First-principles data

With hybrid DFT (HSE06), we obtain for Pb$_{2}$TiNbO$_{6}$ (space group #123) a formation energy per atom of -2.16 eV atom⁻¹.
With PET-MAD-S 1.6 (machine-learned potential), we obtain for NbIrPb (space group #216) a formation energy per atom of -0.26 eV atom⁻¹.